First-principles data

| Crystal | System | Functional | I-H distance at the transition state (a bond that the reaction forms) [Å] | Sn-H distance at the transition state (a bond that the reaction breaks) [Å] | Ge-I distance at the transition state (a bond that the reaction breaks) [Å] | Lower bound on the transition state's imaginary frequency [cm-1] |
|---|---|---|---|---|---|---|
| otherwise H-covered Ge(110) | reaction I* + H* → HI(g) (recombinative desorption) at two bonded surface atoms (Ge-I and Sn-H), 1.36 nm² cell | r²SCAN+rVV10 | 1.71 | 2.45 | 2.96 | 73 |